Computed values

Task: estimate the HSE06 on r2SCAN geometries result for an O atom (bonded to 3 In and 1 Ga; 3.47 Å from the defect) at an O vacancy holding two H (charge +2; as one H on metal and a hydroxyl; the missing O was bonded to 2 In, 1 Ga and 1 Zn; nearest metals In at 2.0 Å, Zn at 2.1 Å, Ga at 2.3 Å, In at 2.8 Å and Zn at 3.2 Å) in InGaZnO<sub>4</sub> in the amorphous phase (remark: such values missed their lab check; a learned potential made the glass; the sign means little, as η is near 1).
Answer: C_Q(¹⁷O) -1.58 MHz

Task: estimate the LAK with a full core hole on r2SCAN geometries result for an O atom (neighbours Ga at 1.84 Å (which has 4 O), Ga at 1.92 Å (4 O), Zn at 2.03 Å (4 O); 2.14 Å from the defect) at an O vacancy (charge 0; the missing O was bonded to 1 In, 2 Ga and 1 Zn; nearest metals Ga at 1.6 Å, In at 1.7 Å, Ga at 2.1 Å, Zn at 2.5 Å and Zn at 3.6 Å) in non-crystalline In–Ga–Zn oxide with [In]:[Ga]:[Zn] = 1:2:1 (convolved with a 1 eV broadening function, energies calibrated on the observed peak of ZnO) (remark: not checked against measurements; a learned potential made the glass).
Answer: O K-edge XAS peak cross-section (1st of 5 peaks) 0.81 Mb, peak absorption cross section at the oxygen K edge (2nd peak out of 5) 0.79 Mb, peak absorption cross section σ<sub>peak</sub> at the oxygen K edge (3rd peak out of 5) 0.63 Mb, σ<sub>peak</sub> (O K-edge, peak 4 of 5) 0.53 Mb and σ<sub>peak</sub> (O K-edge, peak 5 of 5) 0.41 Mb

Q: What does RPBE//rev-vdW-DF2 give for the reaction CH<sub>3</sub>CH* → CH<sub>3</sub>* + CH* on Si-terminated IrSi(011) (axes b < a < c) (remark: not checked against measurements)?
A: The energy change of the surface reaction, each species adsorbed on its own is 0.35 eV.

Task: estimate the PBEsol on HSE06 geometries result for the model's only Zn atom bonded to three O in the amorphous InGa3Zn2O8 in a stack of a-HfO<sub>2</sub>/a-InGa<sub>3</sub>Zn<sub>2</sub>O<sub>8</sub> stack (remark: atoms' shifts narrowly missed their lab check; one small model of the interface).
Answer: initial-state Zn 2p chemical shift referenced to the mean peak position inside the amorphous InGa<sub>3</sub>Zn<sub>2</sub>O<sub>8</sub> layer 0.14 eV

Task: estimate the LAK on r2SCAN geometries result for an O atom (bonded to 1 In, 1 Ga and 2 Zn; 2.81 Å from the defect) at an O vacancy holding one H (charge -1; as H on metal; the missing O was bonded to 1 In, 1 Ga and 1 Zn; nearest metals Ga at 1.8 Å, Zn at 2.0 Å, In at 2.5 Å, Zn at 3.0 Å and Zn at 3.3 Å) in non-crystalline In–Ga–Zn oxide with [In]:[Ga]:[Zn] = 2:1:2 (remark: such values missed their lab check; a learned potential made the glass; it may ionize in a larger cell; metals trap two of the electrons, and in HSE06 such forms are almost never as stable as charge +1; includes a lasting rearrangement of the glass).
Answer: C_Q(¹⁷O) -1.62 MHz

Q: What does GGA-PBEsol give for the band of the N-N stretch of NH2 bonded to Hf and N (mixed with the wag of NH2 bonded to Hf and N; one mode per cell) at the reacting site after the step O-HfCl3* + N2H4 → O-HfCl2(NHNH2)* + HCl (earlier: HfCl4 binds at O-H and loses Cl as HCl) on α-cristobalite SiO<sub>2</sub>(101) slab bearing 4.9 single silanols (≡Si-OH) per square nanometer of surface (1.6 nm² supercell) (remark: the product may have lower forms)?
A: The average length of the stretching bonds is 1.436 Å.

Q: What does rev-vdW-DF2//r2SCAN+rVV10 give for MgCp2 adsorbed on Si(100)-(2×1), with one NH2 and one H on each dimer, and every NH2 on the same side of the row (undissociated, 0.85 molecules/nm²) (remark: not checked against measurements; partly dissociated, with a bond stretched by over 18%)?
A: The energy of adsorption, negative when adsorption is favorable is -0.89 eV.

Task: estimate the PW6B95-D3(BJ)//ωB97X-D3(BJ) result for the gas-phase reaction HfCpCl3 + cyclo[OSiH2OSiH2OSiH2] → Hf(OSiH2OSiH2OSiH2Cl)CpCl2 (second reactant: a molecular model of a siloxane ring of three Si; surface modeled: silica) (remark: not checked against measurements).
Answer: singlet TS enthalpy relative to isolated reactants (T = 298 K) 43.3 kJ/mol

Q: What does r2SCAN+rVV10 give for the reaction Mo(CO)5* + H2 → Mo(CO)5(H2) (which leaves the surface) on amorphous Si3N4 with 4.3 NH2 and 4.3 NH per nm², carrying the product of Mo(CO)6 → Mo(CO)5* + CO (1.16 nm² surface unit cell) (remark: not checked against measurements; its edge-sharing tetrahedra may be unusually reactive; one patch of a glass that a learned potential made; the slab has a lower form)?
A: The E<sub>a</sub> from the adsorbed state is 0.98 eV, the transition-state energy relative to the separated reactants is 0.89 eV, the reaction energy to the adsorbed products, relative to the separated reactants is 0.51 eV, the reaction energy from the separated reactants to the separated products is 1.17 eV and the E<sub>des</sub> of the gaseous product is 0.66 eV.

Q: What does PBE0-D3(BJ)//ωB97X-D3(BJ) give for the gas-phase dissociative ionization e⁻ + InH2(NEt2) → InH(NEt2)⁺ + H + 2 e⁻ (remark: not checked against measurements)?
A: The 0 K thermochemical limit for the reaction is 8.88 eV.

Q: What does ωB97M-V//r2SCAN+rVV10 give for the etch reaction MnO(s) + 2 Hacac(g) → Mn(acac)2(g) + H2O(g) of MnO in its bulk form [R-3m] (remark: only r2SCAN+rVV10 has a lab check's verdict)?
A: The overall reaction energy, normalized per atom removed is 0.37 eV.

Task: estimate the ωB97X-D3(BJ) result for gaseous PGMEA⁻ (doublet, in loosely held pieces, anion of: 1-methoxy-2-propyl acetate) (remark: the ion is at best metastable).
Answer: zero-point vibrational energy 4.688 eV

Q: What does optB88-vdW//rev-vdW-DF2 give for aluminum bromide [P2<sub>1</sub>/c] (remark: not checked against measurements)?
A: The formation energy per atom (from solid Al and Br₂ gas) is -1.4 eV atom⁻¹.

Q: What does r2SCAN-D4//PBE0-D3(BJ) give for the gas-phase reaction Sb(iPr)Cl2 → SbCl2 + iPr?
A: The bond dissociation enthalpy at 298 K is 199.5 kJ/mol.

Task: estimate the CCSD(T)//ωB97X-D3(BJ) result for the gas-phase electron-impact dissociative ionization PO<sub>2</sub>I + e⁻ → O⁺ + POI + 2e⁻ (remark: not checked against measurements).
Answer: 0 K thermochemical limit for the reaction 18.50 eV

Task: estimate the transition-state theory on rev-vdW-DF2//r2SCAN+rVV10 result for Mo(C6H6)2 adsorbed on a full inhibitor layer of acetylacetone (enol) (bound by Hacac → C5H7O2* + ½ H2; 3.3 per nm²), less one molecule per cell, on bare Mo(110) surface (1.54 nm² slab cell, gas phase at 10 Pa) (remark: not checked against measurements; a structure isn't fully relaxed; with estimated vibrations).
Answer: log10 of the equilibrium fractional coverage by the intact molecule at 250 °C, ignoring reactions -6.8

Q: What does r2SCAN-D4//PBE0-D3(BJ) give for the gas-phase reaction MoOBr4 → MoBr4 + O (remark: not checked against measurements)?
A: The molar reaction enthalpy at 298 K is 475.8 kJ/mol.

Q: What does r²SCAN give for an O vacancy with added H near the interface of amorphous SiO2 on amorphous InGaZnO4 (model 2) (0.5 Å into the amorphous SiO2 from interface 2) (remark: one site in one model; includes a wider rearrangement of the stack; the passivant doesn't stay bonded at the defect; its depth differs with its charge; not checked against measurements)?
A: The energy released on binding a free H atom, with the Fermi level at the valence-band maximum of amorphous InGaZnO<sub>4</sub> is 4.39 eV and the H binding energy with E<sub>F</sub> at midgap of a-InGaZnO<sub>4</sub> (free-atom reference, positive = bound) is 3.63 eV.

Q: What does r2SCAN+rVV10 give for SiCl4 adsorbed on hydroxylated MgO(111), with 13.1 bridging OH per nm² (undissociated, 1.09 molecules/nm²) (remark: a bond of the surface opens)?
A: The deformation energy of the surface is 1.98 eV, the adsorbate distortion energy is 3.58 eV, the adsorbate-slab interaction energy, excluding deformation energies is -6.23 eV, the change in nonlocal dispersion energy on adsorption is -0.39 eV, the zero-point energy change upon adsorption (ΔZPE) is 0.02 eV and the highest harmonic ν̃ of the adsorbate is 742 1/cm.

Q: What does r2SCAN+rVV10//rev-vdW-DF2 give for the reaction H2* + Cl* → HCl* + H* on Al-terminated γ-TiAl(110) (remark: not checked against measurements; the slab's lower magnetic state isn't used)?
A: The energy change of the surface reaction, each species adsorbed on its own is 0.51 eV.

Q: What does ωB97M-V//ωB97X-D3(BJ) give for the gas-phase dissociative electron attachment e⁻ + IrOBr3 → IrBr3⁻ + O (remark: not checked against measurements; unsure, as CCSD(T) disagrees; a ground state's spin is unsure)?
A: The 0 K thermochemical limit for the reaction is 0.24 eV.

Task: estimate the r²SCAN result for Ti at the Σ13 (510)[001] STGB in fcc Cu (one Cu atom replaced by solute per 0.98 nm² of GB, 2.2 Å from the boundary plane) (remark: this method missed its lab check).
Answer: energy change on moving the solute from a substitutional site in bulk Cu to the segregation site -0.18 eV

Q: What does optB88-vdW//rev-vdW-DF2 give for the elementary step *CuCl → *Cu + *Cl on the Al-terminated (001) surface of θ-phase CuAl<sub>2</sub> (remark: this method puts whole depositions too far uphill; the surface itself rearranges)?
A: The energy change of the surface reaction, each species adsorbed on its own is -0.05 eV.

Q: What does r²SCAN give for N replacing O next to Al replacing In in cubic indium oxide (charge +1, on the In site with 6 O at 2.13 to 2.23 Å, atom: Al with 1 N at 1.93 Å and 5 O at 1.94 to 2.01 Å, part of the defect)?
A: The net Bader charge on Al in the ground state is 2.50 e.

Q: What does GGA-PBEsol give for AlB2-type niobium diboride [P6/mmm] (crystal structure from r2SCAN)?
A: The areal ballistic conductance for transport normal to the (0001) plane is 1.26 ×10¹⁵ S/m², the areal ballistic conductance for transport normal to the (10-10) plane is 1.24 ×10¹⁵ S/m², the areal ballistic conductance for transport normal to the (11-20) plane is 1.25 ×10¹⁵ S/m² and the areal ballistic conductance for transport normal to the (10-11) plane is 1.24 ×10¹⁵ S/m².

Task: estimate the ωB97M-V/C-PCM//B3LYP-D4 result for the aqueous Si(NH<sub>2</sub>)<sub>3</sub>-NHSi(CH<sub>3</sub>)<sub>3</sub> + H<sub>3</sub>PO<sub>4</sub> reaction (Si–N cleavage, SiCN cluster model) (explicit solvation by 3 further H2O, 1 mol dm⁻³ etchant, by an associative mechanism) (remark: this method missed its lab check; in ωB97M-V/SMD it lies below a neighboring minimum, so is no barrier from that side).
Answer: G(TS2, 2 H transfers) − G(separated reactants) at 25 °C -1.6 kJ/mol and Gibbs free energy of TS3 (H transfer) relative to the separated reactants at 25 °C -31.0 kJ/mol

Task: estimate the PBE0-D3(BJ)/SMD//B3LYP-D4 with no outer waters result for the aqueous conversion of [MoCl(OH)5]²⁻ (octahedral, triplet) to [MoOCl(OH)3]²⁻ (trigonal bipyramidal, triplet) (water in the balanced reaction taken as liquid) (remark: not checked against measurements).
Answer: standard Gibbs free energy change at 25 °C 12.5 kJ/mol

Q: What does r2SCAN molecular dynamics give for the recoil ejection of N from the surface of bare cubic TaN(100) (N recoil perpendicular to and away from the surface, outermost site, 5 N–Ta surface bonds, cell area 0.77 nm², 0 K) (remark: not checked against measurements; r2SCAN probably overstates the slab's magnetism)?
A: The estimated outward kinetic energy of the ejected N atom after a recoil of 7.99 eV is 0.25 eV and the estimated outward kinetic energy of the ejected N atom after a recoil of 10.69 eV is 3.05 eV.

Q: What does r²SCAN give for an O atom (bonded to 3 Ga; 2.95 Å from the defect) at an O vacancy (charge 0; the missing O was bonded to 1 Ga and 3 Zn; nearest metals Zn at 1.4 Å, Ga at 1.6 Å, Zn at 2.0 Å, Zn at 2.0 Å and Ga at 3.1 Å) in non-crystalline In–Ga–Zn oxide with [In]:[Ga]:[Zn] = 1:3:2 (remark: such values missed their lab check; a learned potential made the glass)?
A: The C_Q(¹⁷O) is 4.47 MHz and the asymmetry η<sub>Q</sub> of the quadrupole coupling tensor is 0.40.

Q: What does rev-vdW-DF2 give for *Ti(NH<sub>3</sub>)F<sub>3</sub> → *Ti(NH<sub>2</sub>)F<sub>3</sub> + *H on the N/Ti-terminated TiN(100) facet (remark: this method missed its lab check)?
A: The forward barrier E<sub>a</sub>,fwd, referenced to the adsorbed reactant is 0.51 eV.

Task: estimate the scalar-relativistic r2SCAN result for a pair of neutral Li and Ni atoms in vacuum (lowest electronic state found, interaction energy divided by the bare nuclear Coulomb repulsion) (remark: not checked against measurements).
Answer: Coulomb screening factor for atoms 0.3 Å apart 0.177, Coulomb screening factor for atoms 0.35 Å apart 0.139, Coulomb screening factor for atoms 0.4 Å apart 0.111, Coulomb screening factor for atoms 0.45 Å apart 0.0907, Coulomb screening factor for atoms 0.5 Å apart 0.0747 and Coulomb screening factor for atoms 0.6 Å apart 0.0510

Task: estimate the CCSD(T)//ωB97X-D3(BJ) result for the abstraction AlH(CH<sub>3</sub>)<sub>2</sub>(g) + OH(g) → AlH(CH<sub>2</sub>)(CH<sub>3</sub>)(g) + H<sub>2</sub>O(g).
Answer: ΔH of reaction at 298 K -86.9 kJ/mol